DFT results

DFT (r2SCAN) gives BaCuGe in P213 a magnitude of e²qQ/h at the Cu site of 30.9 MHz, a highest pure quadrupole resonance frequency of copper of 15.5 MHz, a zz component of the Ge electric-field-gradient tensor in its principal axis system of 1.67 ×10²¹ V/m², an EFG asymmetry parameter η at the Ge site of 0.00, a magnitude of e²qQ/h at the Ge site of 7.90 MHz and a highest pure quadrupole resonance frequency of germanium of 1.32 MHz.